{"formula": "Bi2Sb2SeTe2S3", "case": "sheet", "xc": "r²SCAN+D3(BJ)", "remark": "doubtful: it includes the strain energy of another functional's geometry", "enthalpy of mixing from the two-dimensional end members Bi2Sb2SeTe5 and Bi2Sb2SeS5 of the same structure type [meV/atom]": -3.175}